First-principles data

compound  system  theory  average length of the stretching bonds [Å]
α-cristobalite SiO$_{2}$(101) with a single-silanol density of 4.9 nm⁻²  band of the O-H stretch of OH bonded to Hf and Si (one mode per cell) at the reacting site before the step Hf-O-H* + SiMe3(NMe2) → Hf-O-SiMe3* + HNMe2 (earlier: HfCl4 binds at O-H and loses Cl as HCl, then H2O replaces the grafted group's Cl with OH, releasing HCl (three times)), 1.6 nm² cell  rev-vdW-DF2  0.979